Computed values

Within vdW-DF-cx, bismuth at the tin position in SnSiO<sub>4</sub> (P2<sub>1</sub>) (1 in 4) is found to have a net spin moment of the cell of 1 μB and a largest spin moment on one atom of 0.221 μB. The (10-11) facet of lonsdaleite (C) (8.7 Å film, hydrogen-capped) was studied in optB88-vdW, where its ionization energy equals 3.55 eV. ZrTi3S2O6 (C2/m) was studied in PBE+U (remark: doubtful: the cell and its end members may not have kept one structure), where its energy of mixing from ZrTi3O8 and ZrTi3S8 in the Cmmm structure equals 176.5 meV/atom. the ThCu<sub>2</sub>Si<sub>2</sub>(100) surface (I4/mmm) (4.1 Å film) was studied in r2SCAN, where its work function equals 3.95 eV. Pt<sub>2</sub>STe (R3m) was studied in PBE+D3(BJ), where its volume equals 19.6 Å³/atom. TiMo (Cmmm) was studied in WC, where its density of states within about 0.2 eV of the Fermi level equals 1.137 states/eV per atom and its mean Fermi velocity equals 4.653 10⁵ m/s. Within SevenNet-0 (machine-learned potential), BeZnO<sub>2</sub> (I-42d) is found to have an energy of formation of -2.10 eV/atom. Sn<sub>2</sub>Ge<sub>2</sub>Te<sub>3</sub>Se (Cm) was studied in HSE06 (remark: doubtful: it includes the strain energy of another functional's geometry), where its energy of mixing from SnGeTe2 and SnGeSe2 in the Pm structure equals 3.808 meV/atom.